Within r2SCAN+rVV10, Pd3Ta4Te16 (space group C2/m) is found to have an absorption of a small sphere in water (400 to 700 nm) of 16 μm²/μm³ and an absorption of a small sphere in water (700 to 1350 nm) of 5.0 μm²/μm³.
C15 Fe2Ti was studied in DFT-r2SCAN, where its plasma frequency equals 4.00 eV, its rms Fermi velocity equals 3.30 ×10⁵ m/s, its resistivity times mean free path equals 11.1 ×10⁻¹⁶ Ω m² and its spin polarisation of current equals 14 %.
Within r2SCAN+rVV10, C5H7N3S (space group P2_1/c) is found to have an electron mass (along b) of 2.8 m_e, an electron mass (at 2° from the normal to the bc plane) of 3.1 m_e and an electron mass (at 2° from c) of 4.2 m_e.
Ba2AuIn4Ge3 (space group P-4m2) was studied in DFT-r2SCAN, where its width of hyperbolic range equals 0.00 eV and its mean interband ε2 from 800 to 2500 nm equals 37.
Within DFT-r2SCAN, BaCu2InS4 (space group I-42m) is found to have a field gradient Vzz (Ba) of -3.31 ×10²¹ V/m², a field gradient's asymmetry (Ba) of 0.00, a quadrupole coupling size (Ba) of 18.9 MHz, a highest NQR line (Ba) of 9.46 MHz, a field gradient Vzz (Cu) of 2.12 ×10²¹ V/m² and a field gradient's asymmetry (Cu) of 0.00.
Within r2SCAN+rVV10, Na4PmTb3Te8 (space group R-3m) (remark: 4f levels left out) is found to have an energy above hull of 1 meV/atom, a density of 5.72 g/cm³ and a formation energy with spin-orbit coupling of -1.561 eV/atom.
Within DFT-r2SCAN, P2S3SeY6 (space group C2/m) is found to have an elastic constant (C46) of -11.9 GPa.
Nb3Rh4Cu (space group Pmma) was studied in DFT-r2SCAN, where its nearest neighbours (Nb–Rh) equals 2.63 Å and its nearest neighbours (Rh–Cu) equals 2.70 Å.
Within DFT-r2SCAN, Bi3O14Ta3Zn2 (space group R-3m) is found to have a calculated band gap of 2.90 eV.
Within DFT-r2SCAN, Al9IrSr (space group P6_3/mmc) is found to have an interband ε2 (3 eV) of 20 and an interband ε2 (5 eV) of 5.4.
Within r2SCAN shifted to the HSE06 gap, Na3Rh3TiS8 (space group R-3m) is found to have a refractive index at 589 nm (across c) of 4.60 and a refractive index at 589 nm (along c) of 2.81.
Au5Si (space group Cm) was studied in DFT-r2SCAN, where its energy of formation equals 0.07 eV per atom.
Within DFT-r2SCAN, CuGa2Zr (space group P4/mmm) (remark: metallic, and in good metals electrons carry most of the heat) is found to have a bulk over shear modulus of 1.70, a longitudinal sound speed of 5.34 km/s, a transverse sound speed of 3.07 km/s, a mean sound speed of 3.41 km/s, a Debye temperature of 402 K and a minimum lattice thermal conductivity of 1.0 W/(m K).
F12NaSc4 (space group I4/mmm) was studied in DFT-r2SCAN, where its net moment equals 0.06 μB per atom.
Within r2SCAN+rVV10, the Mössbauer hyperfine parameters of 121Sb in In2Rb2Sb3 (space group P2_1/c) is found to have a mean isomer shift against InSb of -0.07 mm/s.
H9NO8P2 (space group P2_1/c) was studied in r2SCAN+rVV10, where its hole mass (along b) equals 20 m_e.
Within DFT-r2SCAN, CoGe2LaRh (space group I-4m2) is found to have a bulk modulus of 112 GPa.
RuZn3Zr2 (space group R-3m) was studied in DFT-r2SCAN, where its nearest neighbours (Zn–Zn) equals 2.56 Å, its nearest neighbours (Ru–Zn) equals 2.61 Å and its nearest neighbours (Zr–Ru) equals 3.00 Å.
AuCa2Ge4Zn3 (space group P-4m2) was studied in DFT-r2SCAN, where its permittivity at 633 nm (ε1) equals 2.0 and its permittivity at 633 nm (ε2) equals 20.
YScRhZn (space group F-43m) was studied in DFT-r2SCAN, where its mean Bader charge (Y) equals 1.57 e, its mean Bader charge (Sc) equals 1.51 e, its mean Bader charge (Rh) equals -2.07 e and its mean Bader charge (Zn) equals -1.01 e.
Within DFT-r2SCAN, Zr4MoPd3 (space group P4/mmm) is found to have a reflectance (450 nm) of 42 %, a reflectance (550 nm) of 53 %, a reflectance (633 nm) of 62 % and a reflectance (650 nm) of 63 %.
Within r2SCAN+rVV10, La2GeTe (space group Pmmn) is found to have a mean Bader basin volume (La) of 24.4 Å³, a mean Bader basin volume (Ge) of 38.5 Å³ and a mean Bader basin volume (Te) of 42.8 Å³.
Al2Cu9Zn (space group P4/mmm) was studied in DFT-r2SCAN, where its mean Bader basin volume (Cu) equals 13.1 Å³, its mean Bader basin volume (Zn) equals 11.7 Å³ and its mean Bader basin volume (Al) equals 7.2 Å³.
Within DFT-r2SCAN, Ca3AgGa3Sn2 (space group P-62m) is found to have a mean Bader charge (Ca) of 1.35 e, a mean Bader charge (Ag) of -0.77 e, a mean Bader charge (Ga) of -0.27 e and a mean Bader charge (Sn) of -1.24 e.